Calculated properties

## MgCdAt₄ (I4₁/a)
r2SCAN+D4 results
mixing energy relative to MgAt₂ and CdAt₂ in the P42/nmc structure: 0.449 meV/atom